Calculated properties

third transition state in the aqueous cleavage of the Si-O bond of SiF3-OZr(OH)3 (a cluster model of a silicate of Zr) by HF2⁻, 3 further explicit waters, etchant at 1 mol/L, associative path; at this point: Si-F forms / ωB97M-V/SMD//B3LYP-D4 / Si–O(leaving group) Wiberg bond index: 0.60 / IAO net charge q(Si) of the central atom: 2.05 e / partial charge on the leaving oxygen from intrinsic atomic orbital analysis: -0.83 e / Si-F WBO (bond being formed): 0.05
non-crystalline Hf2Si2O5N2, reaction Si-N + H2 → Si-H + H-N of one molecule with one Si-N bond, one representative scissile bond of 1.69 Å making angles of 120° and 151° at N, first shells: 2 O and 2 N around the attacked Si, 3 Si around the leaving N / r2SCAN+rVV10 (remark: this method missed its lab check on reaction energies; a learned potential made the glass; other bonds change too; the search is unsure in glasses with a metal; the attacked bond doesn't fully break) / Gibbs free energy of reaction at 25 °C with each gas at 1 bar: 2.09 eV / Gibbs free energy of reaction at 400 °C with each gas at 1 bar: 2.61 eV / Gibbs free energy of reaction at 900 °C with each gas at 1 bar: 3.32 eV
Sb substituting for Si at the coincidence interface of tetragonal MoSi2(110) with O-terminated α-quartz SiO2(0001), one solute per 1.59 nm² of interface, lattice-matched at 9:7 surface cells with a 19° twist, mismatch strain of 4.4% and 4% taken up by SiO2 / r2SCAN (remark: not checked against measurements; an idealized interface, with no sites tried inside the SiO2; the partner has distorted) / segregation energy at the most stable site, relative to a substitutional site in bulk MoSi2 (negative = favorable segregation): -1.87 eV
gas-phase abstraction by CH3 from Sn(N(CH3)2)4, giving Sn(CH3NCH2)(N(CH3)2)3 + CH4 / transition-state theory with Eckart tunneling on PBE0-D3(BJ)//ωB97X-D3(BJ) / base-10 logarithm of the limiting high-pressure rate constant k∞ in cm³ molecule⁻¹ s⁻¹ at 100 °C: -14.4 / base-10 logarithm of the limiting high-pressure rate constant k∞ in cm³ molecule⁻¹ s⁻¹ at 200 °C: -14.1 / base-10 logarithm of the limiting high-pressure rate constant k∞ in cm³ molecule⁻¹ s⁻¹ at 300 °C: -13.8 / base-10 logarithm of the limiting high-pressure rate constant k∞ in cm³ molecule⁻¹ s⁻¹ at 400 °C: -13.5
carbon interstitial near the heterointerface of an amorphous HfO2 film on amorphous InGaZn4O7, 1.1 Å into the amorphous InGaZn4O7 from interface 2, bonded to 3 O at charge +4, bonded to 1 In + 2 O at charge 0 / HISS (remark: one site in one model; one charge is only metastable; the glass itself may hold the carrier; includes a wider rearrangement of the stack; the defect moves or rebonds away from this site; not converged with the cell's size; an unsure charge correction; its depth differs with its charge; the same calculation in HSE06 missed its lab check) / thermodynamic charge-state transition energy (+4/0) measured from the valence band top of amorphous InGaZn4O7: 3.76 eV
polar orthorhombic (Pca21) ZrO2 with uncompensated vacancies on 3.12% of the O sites, (111) film at -2% biaxial strain, Zr32O62 cell, uniform polarization reversal with oxygen crossing the cation planes, through Pbcm / r2SCAN (remark: not checked against measurements) / energy barrier for polarization reversal: 107.2 meV per formula unit / energy difference between the reversed and initial states at fixed dopant positions: -1.0 meV per formula unit / spontaneous polarization Ps (half the switched charge along c): 63.5 μC/cm2
thermal ALD of Mo on Mo(321) using MoO2I2 and H2, doses: 10 Pa for 2 s then 100 Pa for 10 s, with 5 s purges / a mean-field microkinetic model on optB88-vdW//rev-vdW-DF2 (worse than guessing on published processes) (remark: this model missed its lab check; every site acts as a step edge in the model; saturation is unsure, as dense layers rebuild the surface; no growth of Mo, with solid MoO2 favoured; that may be false, as this functional puts deposition too far uphill) / net Mo gain per ALD cycle at a substrate temperature of 400 °C: 0.025 atoms/nm²
the aqueous equilibrium [Hf(C2H3O2)(OH)5]²⁻ + C2H4O2 ⇌ [Hf(C2H3O2)2(OH)4]²⁻ + H2O, ligand, in any protonation state: acetate / LC-ωPBE-D3(BJ)/SMD//B3LYP-D4 with no outer waters (remark: not checked against measurements, and ωB97M-V/SMD's mean absolute error on binding constants is 9.3 log units) / common logarithm of the reaction equilibrium constant at 25 °C: 5.6